Simulation summary

HSE03 gives intermetallic Lu2PdAg (P4/mmm) (remark: doubtful) a mean Fermi velocity of 7.630 10⁵ m/s.

AM05 gives LaSbAs (P-6m2) (remark: doubtful) a mean Fermi velocity of 6.781 10⁵ m/s.

DFT-r2SCAN predicts that ZrGa2 (P6/mmm) (+4.5% shear strain between [0001] and [11-20]) (remark: doubtful) has a mean Fermi velocity of 4.697 10⁵ m/s.

DFT (LDA) predicts that intermetallic AuPd2Zn (P4/mmm) (remark: doubtful) has a mean Fermi velocity of 4.741 10⁵ m/s.

DFT-r2SCAN predicts that intermetallic Hf2PdIr (Fm-3m) (on the lattice of Hf2MnIr) (remark: doubtful) has a mean Fermi velocity of 5.396 10⁵ m/s.

optB88-vdW predicts that BaAlZn2 (Fm-3m) has a mean Fermi velocity of 9.089 10⁵ m/s.

DFT-PBEsol gives Bi2AsN (P4/mmm) (remark: doubtful) a mean Fermi velocity of 5.096 10⁵ m/s.

DFT-HSE06 gives AgCu (P4/nmm) (remark: doubtful) a mean Fermi velocity of 13.82 10⁵ m/s.

DFT-PBEsol gives InSnSb (P3m1) (-1.5% uniaxial strain along [0001]) (remark: doubtful) a mean Fermi velocity of 8.356 10⁵ m/s.

HSEsol predicts that intermetallic LaCu (P63/mmc) (on the lattice of LaIr) (remark: doubtful) has a mean Fermi velocity of 3.690 10⁵ m/s.

LDA (VWN) predicts that the copper gallium selenide CuGaSe2 (P3m1) (remark: doubtful) has a mean Fermi velocity of 2.519 10⁵ m/s.

DFT-PBEsol gives EuGe2-type BaSi2 (-1.5% biaxial strain in the (11-20) plane) (remark: doubtful) a mean Fermi velocity of 5.753 10⁵ m/s and a resistivity times mean free path, ρλ (mean over directions) of 19.52 10⁻¹⁶ Ω m².